Calculated properties

Task: estimate the HSE06 result for SrAgIn [P-62m, #189] (remark: doubtful: it includes the strain energy of another functional's geometry).
Answer: formation energy per atom -0.38 eV/atom

Task: estimate the r2SCAN result for TaIrZn2 [F-43m, #216].
Answer: formation energy per atom -0.33 eV/atom

Task: estimate the vdW-DF-cx result for Ge2SbSe3 [P21/m, #11] (remark: doubtful: it includes the strain energy of another functional's geometry).
Answer: formation energy per atom -0.15 eV/atom

Task: estimate the r2SCAN result for InAl2As3 [Cmc21, #36].
Answer: formation energy per atom -0.55 eV/atom

Task: estimate the r2SCAN result for Mg4Ru2AlIn [C2/m].
Answer: formation energy per atom -0.16 eV/atom

Task: estimate the HSE06 result for ZrVGe [I4/mmm, #139] (remark: doubtful: it includes the strain energy of another functional's geometry).
Answer: formation energy per atom -0.80 eV/atom

Q: What does MACE-MPA-0 (machine-learned potential) give for La4Ni3PtSn2 [Cm, #8]?
A: The formation energy per atom is -0.70 eV/atom.

Task: estimate the BEEF-vdW result for Ni3Ag6InSb [Cm, #8] (remark: doubtful: it includes the strain energy of another functional's geometry).
Answer: formation energy per atom 0.17 eV/atom